Computed values

Calculations on intermetallic Al3Y [P6_3/mmc] (0.2 at.% Al-rich) with RPBE + transition-state theory with r²SCAN vibrations (remark: the same calculation in r2SCAN missed its lab check on diffusion in compounds; a lower path may exist) yield a local Arrhenius slope −kB ∂ln D/∂(1/T) at 300 °C for net-transport, non-tracer D of Y along c of 3.18 eV, a log₁₀(Dc / cm² s⁻¹) for net Y transport at 100 °C (non-tracer) of -45.1, a log₁₀(Dc / cm² s⁻¹) for net Y transport at 300 °C (non-tracer) of -30.0 and a log₁₀(Dc / cm² s⁻¹) for net Y transport at 400 °C (non-tracer) of -25.9.

With r²SCAN + transition-state theory with r²SCAN vibrations, we obtain for yttrium monosilicide [Cmcm] (0.2 at.% Y-rich) (remark: this method missed its lab check on diffusion in compounds; a lower path may exist) a diffusion activation energy Q of Y along [100] for net transport, not tracer diffusion, at 300 °C of 3.47 eV, a log10 D_Y (cm²/s) at 100 °C, ∥ a, net transport, not tracer of -49.6, a log10 D_Y (cm²/s) at 300 °C, ∥ a, net transport, not tracer of -33.2, a log10 D_Y (cm²/s) at 400 °C, ∥ a, net transport, not tracer of -28.7, an Arrhenius prefactor of the a-axis net-transport (non-tracer) diffusivity of Y of 0.002 cm²/s and a ΔV* for Y diffusion ∥ a (net transport, not tracer) of 0.96 atomic volumes.